Simulation summary

r²SCAN on r²SCAN+rVV10 geometries run on pristine monoclinic HfO2(-111), surface Hf atom (bonded to 6 O, and to N of the adsorbate; 0.8 Å below the adsorbate-free surface's top heavy atom) beside intact adsorbed SiMe3(NMe2), coverage 0.76 per nm² finished: ground-state partial charge on Hf from Bader analysis = 2.64 e, q_Bader(Hf) with the core hole (hole charge included) = 2.76 e